{"formula": "Lu₇InO₁₂", "sg": "Pm", "xc": "r²SCAN", "remark": "without LO-TO splitting", "top zone-centre optical mode [cm⁻¹]": 628}
{"formula": "K₂NaTa₃O₉", "sg": "P-3m1", "xc": "HSE", "theoretical lowest direct bandgap [eV]": 3.855}
{"formula": "SrTa₂O₆", "sg": "P4/mmm", "xc": "r²SCAN", "lowest zone-centre optic mode frequency (negative when imaginary) [cm⁻¹]": 65.18}
{"formula": "Lu₂Ag₂Se₃S", "sg": "Cm", "case": "at 2 GPa", "xc": "r²SCAN", "volume [Å³/atom]": 24}
{"formula": "LaNiGa3", "sg": "I4mm", "xc": "GGA-PBEsol", "volume [Å³/atom]": 18}
{"formula": "BaRu₂GeP", "sg": "I4mm", "xc": "DFT-LDA", "ΔH_f [eV/atom]": -0.7}
{"formula": "TiTa₂C₂", "sg": "Immm", "xc": "PET-OMAD-S (machine-learned potential)", "ΔH_f [eV/atom]": -0.7}
{"formula": "NaLuTe₂", "sg": "R-3m", "xc": "PET-OMAD-S+D3(BJ) (machine-learned potential)", "lowest zone-centre optic mode frequency (negative when imaginary) [cm⁻¹]": 91.14}